Computed values

Nb on W's site beside N on Se's site in free-standing monolayer 2H-WSe2 was studied in rev-vdW-DF2 (remark: not checked against measurements), where its formation energy when neutral (from bcc Nb, N2 gas, bcc W and solid Se) equals -0.02 eV.
Within HSE, Pb on S's site in free-standing monolayer 2H-MoS2 (remark: not checked against measurements) is found to have a formation energy when neutral (from fcc Pb and α-S) of 2.64 eV.
Within HSE, free-standing 2H-WS2 monolayer with Os at the W site (remark: a hybrid suits the metal reservoir poorly; not checked against measurements) is found to have an E^f[D^0] with hcp Os and bcc W as reservoirs of 3.27 eV.